Calculated properties

amorphous InGaZnO4 of low density (4.75 g/cm³), O atom (bonded to 2 In, 1 Ga and 1 Zn; 3.05 Å from the defect) at an O vacancy holding one H (charge -1; as H on metal; the missing O was bonded to 2 In and 1 Ga; nearest metals Ga at 1.7 Å, In at 2.6 Å, Ga at 3.2 Å, Zn at 3.3 Å and In at 3.5 Å) by r²SCAN (remark: such values missed their lab check; a learned potential made the glass; it may ionize in a larger cell; metals trap two of the electrons, and in HSE06 such forms are almost never as stable as charge +1) => NQCC C_Q for ¹⁷O -1.83 MHz, η_Q 0.60
amorphous InGaZnO_x (In/Ga/Zn molar ratio 2/1/1), O atom (neighbours Ga at 2.01 Å (which has 5 O), In at 2.03 Å (4 O), In at 2.27 Å (5 O), In at 2.27 Å (5 O); 2.59 Å from the defect) at an O vacancy (charge 0; the missing O was bonded to 4 In; nearest metals In at 1.7 Å, In at 1.9 Å, In at 2.4 Å, In at 2.7 Å and In at 3.6 Å) by LAK on r2SCAN geometries (remark: such values missed their lab check; a learned potential made the glass) => NQCC C_Q for ¹⁷O -2.01 MHz, η_Q 0.53
non-crystalline Ga-Zn oxide of metal composition Ga:Zn = 1:5, O atom (bonded to 4 Zn; 3.38 Å from the defect) at interstitial H (charge -1; as a hydroxyl; nearest metals Zn at 2.4 Å, Zn at 2.4 Å, Zn at 2.6 Å, Zn at 2.6 Å and Zn at 2.7 Å) by HSE06 on r2SCAN geometries (remark: such values missed their lab check; a learned potential made the glass; metals trap two of the electrons, and in HSE06 such forms are almost never as stable as charge +1; includes a lasting rearrangement of the glass) => NQCC C_Q for ¹⁷O -0.89 MHz
amorphous InGaZnO_x (In/Ga/Zn molar ratio 2/1/3), O atom (bonded to 1 In and 3 Zn; 3.16 Å from the defect) at interstitial H (charge -1; as H on metal; nearest metals Zn at 1.6 Å, Zn at 1.7 Å, In at 2.9 Å, In at 3.1 Å and Zn at 3.3 Å) by r²SCAN (remark: such values missed their lab check; a learned potential made the glass; usually not the lowest form at this charge) => NQCC C_Q for ¹⁷O -1.49 MHz, η_Q 0.50
amorphous InGaZnO_x (In/Ga/Zn molar ratio 4/2/3), O atom (bonded to 1 In, 1 Ga and 2 Zn; 3.53 Å from the defect) at an O vacancy (charge 0; the missing O was bonded to 2 In and 2 Ga; nearest metals Ga at 1.5 Å, Ga at 1.9 Å, In at 2.4 Å, In at 2.5 Å and Zn at 3.5 Å) by r²SCAN (remark: such values missed their lab check; a learned potential made the glass; it may ionize in a larger cell) => NQCC C_Q for ¹⁷O -2.06 MHz, η_Q 0.87
non-crystalline In-Ga oxide of metal composition In:Ga = 1:5, O atom (bonded to 1 In and 2 Ga; 3.93 Å from the defect) at interstitial H (charge +1; as a hydroxyl; nearest metals Ga at 2.5 Å, Ga at 2.5 Å, Ga at 2.7 Å, Ga at 2.8 Å and Ga at 3.1 Å) by r²SCAN (remark: such values missed their lab check; a learned potential made the glass) => NQCC C_Q for ¹⁷O 5.66 MHz, η_Q 0.20
amorphous InGaZnO_x (In/Ga/Zn molar ratio 2/3/1), O atom (bonded to 3 Ga and 1 Zn at 1.91 to 2.11 Å), quenched sample no. 1, free of defects by r²SCAN (remark: such values missed their lab check; a learned potential made the glass) => NQCC C_Q for ¹⁷O 2.38 MHz, η_Q 0.80
amorphous InGaZnO_x (In/Ga/Zn molar ratio 5/1/3), O atom (bonded to 2 In and 1 Ga at 2.00 to 2.09 Å), quenched sample no. 4, free of defects by HSE06 on r2SCAN geometries (remark: such values missed their lab check; a learned potential made the glass) => NQCC C_Q for ¹⁷O 3.28 MHz
a-In2O3, O atom (bonded to 3 In at 2.07 to 2.11 Å), quenched sample no. 3, free of defects by r²SCAN (remark: such values missed their lab check; a learned potential made the glass) => NQCC C_Q for ¹⁷O 4.19 MHz, η_Q 0.33
amorphous InGaZnO_x (In/Ga/Zn molar ratio 10/1/1), O atom (bonded to 3 In; 3.00 Å from the defect) at an O vacancy (charge 0; the missing O was bonded to 3 In; nearest metals In at 1.8 Å, In at 2.3 Å, In at 2.3 Å, In at 3.1 Å and In at 3.6 Å) by LAK on r2SCAN geometries (remark: such values missed their lab check; a learned potential made the glass; it may ionize in a larger cell) => NQCC C_Q for ¹⁷O 4.05 MHz
amorphous InGaZnO_x (In/Ga/Zn molar ratio 2/2/1), O atom (bonded to 1 In and 2 Ga at 1.88 to 2.19 Å), quenched sample no. 6, free of defects by HSE06 on r2SCAN geometries (remark: such values missed their lab check; a learned potential made the glass) => NQCC C_Q for ¹⁷O 3.67 MHz
non-crystalline In-Zn oxide of metal composition In:Zn = 5:1, O atom (bonded to 4 In at 2.18 to 2.50 Å), quenched sample no. 2, free of defects by r2SCAN with semicore states (remark: such values missed their lab check; a learned potential made the glass) => NQCC C_Q for ¹⁷O 4.41 MHz
non-crystalline In-Zn oxide of metal composition In:Zn = 1:1, O atom (bonded to 1 In and 3 Zn; 3.60 Å from the defect) at interstitial H (charge -1; as a hydroxyl; nearest metals Zn at 2.2 Å, Zn at 2.4 Å, In at 2.6 Å, In at 2.6 Å and In at 2.7 Å) by r²SCAN (remark: such values missed their lab check; a learned potential made the glass; metals trap two of the electrons, and in HSE06 such forms are almost never as stable as charge +1; includes a lasting rearrangement of the glass; the sign means little, as η is near 1) => NQCC C_Q for ¹⁷O 2.25 MHz, η_Q 0.97